First-principles data

## MoMn2Ga (P4/mmm)
PBEsol+DMFT results
largest lasting moment of a d shell in the paramagnet: 2.054 μB
largest instantaneous moment of a d shell: 2.771 μB

## monoclinic ordered WS$_{1.5}$Se$_{0.5}$ (P2$_1$/m), two-dimensional crystal, number of layers: 2
PET-MAD-S 1.6+D3(BJ) (machine-learned potential) results
cleavage energy: 0.46 J/m2

## BaMgPdZn (R3m), neutral Pd interstitial, 32-atom cell, from the pure elements
r2SCAN results
formation energy: -0.13 eV

## orthorhombic CuSr$_2$O$_3$ (Immm)
PBEsol+DMFT results
largest lasting moment of a d shell in the paramagnet: 0.131 μB
largest instantaneous moment of a d shell: 0.758 μB